Formula  Case  Functional  Remark  Log10 of the forward rate constant in s⁻¹ (200 °C)  Log10 of the forward rate constant in s⁻¹ (300 °C)  Log10 of the forward rate constant in s⁻¹ (400 °C)  Log10 of the backward rate constant in s⁻¹ (300 °C, per site at unit coverages)
elementary step CCHCCHC* → CCHC* + CHC* on Ru(0001) at an O precoverage of 9.8 nm⁻²  1.02 nm² cell  harmonic transition-state theory on rev-vdW-DF2  this method missed its lab check on clean surfaces' barriers; the layer rearranges into a higher form than its reference, and a lower one may exist; no saddle was found on the path  -4.8  -1.5  0.8  2.9